Simulation summary

Formula  Case  Functional  Remark  Free-surface segregation energy, ΔE_seg^FS, relative to substitutional solute in bulk Ag, with the solute where cleavage leaves it (negative = segregation favored) [eV]
S at the Σ11 (113)[1-10] symmetric tilt grain boundary in fcc Ag  one solute atom per 0.70 nm²  r²SCAN  not checked against measurements  -1.09